Crystal	Symmetry	Theory	Formation energy [eV atom⁻¹]
calcium thioaluminate	I4/m, no. 87	PBEsol	-1.4
Ta₄AlSn	I422, no. 97	HSE06	0.0